formula & case & method & smallest bond length d(Ir–Ir) [Å] & length of the longest iridium–iridium bond [Å] & Ir–O bond length to the adsorbate [Å] \\
\hline
Ir(111) (clean surface) & surface Ir atom (bonded to 9 Ir, and to O of the adsorbate; 0.1 Å above the adsorbate-free surface's top heavy atom) beside intact adsorbed SiMe3(OH), adsorbed at an areal density of 0.98/nm² & r2SCAN+rVV10 & 2.69 & 2.74 & 2.21 \\